Simulation summary

## cubic Cs2KMoF6 (Fm-3m, no. 225), wavelength: 165
HSE06 with independent particles results
HSE06 absorption coefficient at 165 nm: 2.10 per μm
ε∞ (HSE06-IPA): 2.31
Abbe number νd calculated with HSE06 bands: 81.0